Computed values

- diamond (carbon), W substitutional, charge: +1 e, spin state: S = 1/2, approximate point group: -42m (D2d): HSE06 sum of C atomic spin populations 0.30 electrons, sum of W atomic spin populations 0.70 electrons